When YAu2Si2 [I4/mmm] (+4.5% shear strain between [110] and [001]) is calculated with r2SCAN meta-GGA, the density of electronic states g(E) within roughly 0.2 eV on either side of the Fermi level is 0.224 states/eV per atom, the strain energy per atom is 7.521 meV per atom and the shear stress is 2.940 GPa.